HSE06 predicts that CdZn2In2O6 [R3m, rhombohedral] (+3% (11-20) biaxial strain, out-of-plane dimension fixed) (remark: without LO-TO splitting) has a highest Γ-point phonon frequency of 630 cm⁻¹.

PBEsol gives Ti2GeO [R3m, rhombohedral] (remark: without LO-TO splitting) a highest Γ-point phonon frequency of 489 cm⁻¹.

HISS predicts that L12 MnNi3 (remark: doubtful: the run may have ended in a false, metastable or unconverged electronic or spin state; without LO-TO splitting) has a highest Γ-point phonon frequency of 296 cm⁻¹.

PET-OMat-S (machine-learned potential) gives TaVIr2O8 [Immm, orthorhombic] (+1% (001) biaxial strain, out-of-plane dimension fixed) (remark: without LO-TO splitting) a highest Γ-point phonon frequency of 777 cm⁻¹.

PET-OMAD-S (machine-learned potential) predicts that Ca4GeTe5 [I4] (remark: without LO-TO splitting) has a highest Γ-point phonon frequency of 186 cm⁻¹.

PET-MAD-S 1.6 (machine-learned potential) gives VMoSi3Ge [Cm, monoclinic] (+4.5% (100) biaxial strain) (remark: without LO-TO splitting) a highest Γ-point phonon frequency of 399 cm⁻¹.

r2SCAN predicts that RbKAu2SeS [Amm2, orthorhombic] (-1% (001) biaxial strain) (remark: without LO-TO splitting) has a highest Γ-point phonon frequency of 323 cm⁻¹.

PET-OMat-S (machine-learned potential) gives Al3AsSb2 [P3m1] (remark: without LO-TO splitting) a highest Γ-point phonon frequency of 347 cm⁻¹.